DFT results

HSE06 predicts that a substitutional Nb impurity at the Al site in corundum (alumina) (charge +1, spin 1/2, about C1 symmetry, nucleus: Nb with 6 O at 1.90 to 2.09 Å, part of the defect and with the most spin) (remark: transition-metal guests' couplings missed their lab check; much of the isotropic part may be the PAW potential's error; the PAW potential put a test molecule's isotropic part far off; the orbital term is left out, and may be large) has a smallest-magnitude principal value of the ⁹³Nb hyperfine tensor of -128 MHz, a principal component of A(⁹³Nb) with the second-largest absolute value of -168 MHz, a ⁹³Nb HFC principal value (largest in magnitude) of -486 MHz and an A_iso,core(⁹³Nb) of -50.1 MHz.